Simulation summary

| crystal | case | theory | remark | result |
|---|---|---|---|---|
| bare CoSi2(111), ending in a Si-Co-Si trilayer | C atom (bonded to 3 H and N; one of 8 alike) of intact adsorbed Sn(NMe2)4, coverage 0.91 per nm² | PBEsol ΔSCF on r2SCAN+rVV10 geometries | not checked against measurements; partly dissociated, with a bond stretched by over 18%; at best metastable, as a reacted form is lower | C 1s binding energy shift with respect to C bound to 3 H and one N in gas-phase TDMASn after adding the work function of the adsorbate-free surface -0.41 eV |
| clean α-Al2O3(0001) surface | C atom (bonded to 3 H and C; one of 4 alike) of intact adsorbed SiH2(NEt2)2, coverage 0.73 per nm² | HSE06 ΔSCF on r2SCAN+rVV10 geometries | not checked against measurements; partly dissociated, with a bond stretched by over 18% | core-level C 1s binding-energy shift (relative to C bonded to 3 H and C in gaseous SiH2(NEt2)2) -0.46 eV |
| β-Si3N4 (0001) with surface densities of 6.0 nm⁻² for NH2 and 6.0 nm⁻² for NH | C atom (in CH3O3S, which has no bond to the surface; bonded to 3 H and S) of reacted MeSO3H (split into CH3O3S (with no bond to the surface) and H (on N)), coverage 0.67 per nm² | HSE06 ΔSCF on r2SCAN+rVV10 geometries | not checked against measurements; other products may be lower | shift in carbon 1s binding energy from that of carbon bonded to 3 H and S in methanesulphonic acid vapour -2.60 eV |
| clean Mo(110) | C atom (in C2H6N; bonded to 3 H and N; one of 2 alike) of the adsorbed product of the step SiMe3* → SiMe2* + Me* (earlier: SiMe3(NMe2) dissociates at its bond to NMe2), coverage 0.89 per nm² | PBEsol ΔSCF on r2SCAN+rVV10 geometries | not checked against measurements; the product may have lower forms | shift in carbon 1s binding energy, after adding the work function of the surface without adsorbate, from that of C bonded to 3 H and one N in N,N-dimethyltrimethylsilylamine vapour -1.07 eV |
| bare Ru(0001) | C atom (bonded to 3 H and N; C-N 1.45 Å; one of 4 alike) of intact adsorbed Sn(NMe2)4, coverage 0.99 per nm² | PBEsol ΔSCF on r2SCAN+rVV10 geometries | not checked against measurements; partly dissociated, with a bond stretched by over 18%; at best metastable, as a reacted form is lower | C 1s binding energy shift with respect to C bound to 3 H and one N in gas-phase TDMASn after adding the work function of the adsorbate-free surface -1.02 eV |
| clean RuAl(110) | C atom (bonded to 3 H and Si; one of 3 alike) of intact adsorbed SiMe3(OMe), coverage 1.00 per nm² | RPBE ΔSCF on r2SCAN+rVV10 geometries | not checked against measurements; at best metastable, as a reacted form is lower; the hole is probably overscreened in this small cell; a charge-transfer final state, so the main line may lie higher | core-level C 1s binding-energy shift (relative to C bonded to 3 H and Si in gaseous SiMe3(OMe), after adding the adsorbate-free surface's work function) 0.06 eV |
| dried amorphous SiO2, with strained, exposed Si and 1.4 free OH per nm² | C atom (bonded to 3 H and C; one of 3 alike) of intact adsorbed NEt3, coverage 0.69 per nm² | HSE06 ΔSCF on r2SCAN+rVV10 geometries | not checked against measurements; one small patch, and a learned potential made the glass; the surface is metastable, as it has a lower form | core-level C 1s binding-energy shift (relative to C bonded to 3 H and C in gaseous NEt3) 0.47 eV |
| bare AlN(10-10) | C atom (in C3H9Si; bonded to 3 H and Si; one of 2 alike) of reacted SiMe4 (split into C3H9Si (on Al and N) and CH3 (on Al)), coverage 1.08 per nm² | r2SCAN ΔSCF on r2SCAN+rVV10 geometries | not checked against measurements; other products may be lower | core-level C 1s binding-energy shift (relative to C bonded to 3 H and Si in gaseous SiMe4) -0.74 eV; initial-state part of the C 1s shift (relative to C bonded to 3 H and Si in gaseous SiMe4) 0.50 eV; final-state (screening) part of the C 1s shift (relative to C bonded to 3 H and Si in gaseous SiMe4) -1.24 eV |
| pristine p(2×2)-reconstructed Si(100) with buckled dimers | C atom (bonded to 2 H and 2 C; 3.0 Å above the adsorbate-free surface's top heavy atom) of intact adsorbed BuSH, coverage 0.85 per nm² | HSE06 ΔSCF on r2SCAN+rVV10 geometries | not checked against measurements | core-level C 1s binding-energy shift (relative to C bonded to 2 H and 2 C in gaseous BuSH, 1.52 and 1.53 Å from its heavy neighbours) -0.18 eV |
| bare Cu(111) | C atom (bonded to F, and to 3 Cu of the surface) of intact adsorbed CF, coverage 1.14 per nm² | RPBE ΔSCF on r2SCAN+rVV10 geometries | not checked against measurements | ΔBE(C 1s) vs. C bonded to 4 H in gas-phase CH4, after adding the work function Φ of the adsorbate-free surface -1.59 eV |
| Ir(111)-(2×2) with 0.25 ML of O in fcc sites | C atom (bonded to 3 H and C) of intact adsorbed (1,3-cyclohexadiene)(methylcyclopentadienyl)iridium, coverage 0.98 per nm² | r2SCAN ΔSCF on r2SCAN+rVV10 geometries | not checked against measurements; the hole is probably overscreened in this small cell | core-level C 1s binding-energy shift (relative to C bonded to 3 H and C in gaseous Ir(MeCp)(chd), after adding the adsorbate-free surface's work function) 1.14 eV; final-state (screening) part of the C 1s shift (relative to C bonded to 3 H and C in gaseous Ir(MeCp)(chd), after adding the adsorbate-free surface's work function) -0.95 eV |
| SiO2 on a 4H-SiC(11-20) substrate | C atom (bonded to 1 O at 1.45 Å and 3 Si at 1.86 to 1.92 Å; 2.2 Å from the defect's centre; 0.7 Å into the 4H-SiC from the interface) at a Si dangling bond (backed by three C) with added F (charge 0; 0.2 Å into the 4H-SiC from the interface) in a stack | HSE06 ΔSCF | atoms' shifts narrowly missed their lab check; one small model of the interface | ΔBE(C 1s) vs. the interior average of defect-free 4H-SiC 1.67 eV |